Q: What does GGA-PBEsol give for Sn2SiGeS4Se4 (C2)?
A: The hole mass (harmonic mean over directions) is 0.668 m_e, the highest zone-centre vibration of the computed cell is 526.9 cm⁻¹, the energy of mixing from SnGeS2Se2 and SnSiS2Se2 in the C2 structure is 0.388 meV/atom, the shear modulus (Hill average) is 10.32 GPa, the Young's modulus (Hill average) is 25.81 GPa and the Poisson's ratio (Hill average) is 0.250.

Q: What does r2SCAN+rVV10 give for Mg₄Zn₃O₇ (#12)?
A: The hole mass (harmonic mean over directions) is 1.417 m_e.

Task: estimate the LDA result for a 2D sheet of ordered InTe₀.₅Se₀.₅ (#31) (1 layer thick) (remark: doubtful).
Answer: hole mass (harmonic mean over directions) 4.112 m_e

Q: What does GGA-PBE give for HgZn2SeTe2 (Imm2)?
A: The hole mass (harmonic mean over directions) is 0.090 m_e.

Task: estimate the GGA-PBE result for Cs2PdBiAs (Amm2) (remark: doubtful).
Answer: hole mass (harmonic mean over directions) 1.123 m_e

Q: What does GLLB-SC give for ordered GeS₀.₅Se₀.₂₅Te₀.₂₅ (#6)?
A: The hole mass (harmonic mean over directions) is 0.551 m_e.

Q: What does PBE+D3(BJ) give for zinc-blende BeSe (#216)?
A: The hole mass (harmonic mean over directions) is 0.357 m_e.

Task: estimate the GGA-PBEsol result for ordered LiMgAs₀.₇₅P₀.₂₅ (#215).
Answer: hole mass (harmonic mean over directions) 0.300 m_e, shear modulus (Hill average) 38.76 GPa, Young's modulus (Hill average) 92.69 GPa, highest zone-centre vibration of the computed cell 416.4 cm⁻¹, energy of mixing from LiMgP and LiMgAs in the F-43m structure 2.452 meV/atom and Poisson's ratio (Hill average) 0.196

Q: What does mBJ give for InAlO3 (R3c)?
A: The hole mass (harmonic mean over directions) is 3.024 m_e.

Task: estimate the r²SCAN result for ordered PbSe₀.₃₇₅S₀.₁₂₅Te₀.₅ (#139).
Answer: hole mass (harmonic mean over directions) 0.113 m_e

Q: What does GGA-PBE give for Al₃Sc₄N₇ (#12)?
A: The hole mass (harmonic mean over directions) is 0.438 m_e.

Task: estimate the PBE+D3(BJ) result for a 2D sheet of ordered Hf₀.₇₅Zr₀.₂₅NCl (#8) (thickness of 2 layers).
Answer: hole mass (harmonic mean over directions) 2.352 m_e

Task: estimate the GGA-PBE result for CsKH6SnO6 (R3) (remark: doubtful).
Answer: hole mass (harmonic mean over directions) 3.712 m_e

Task: estimate the GGA-PBEsol result for a 2D sheet of ordered As₂Se₁.₅S₁.₅.
Answer: hole mass (harmonic mean over directions) 0.506 m_e and energy of mixing from As2Se3 and As2S3 as such sheets 2.171 meV/atom

Q: What does GGA-PBEsol give for Cs₂LiGaH₅F (#8) (remark: doubtful)?
A: The hole mass (harmonic mean over directions) is 0.881 m_e.

Task: estimate the rVV10 result for a sheet of In2SeS (R3m) (1 layer).
Answer: hole mass (harmonic mean over directions) 3.556 m_e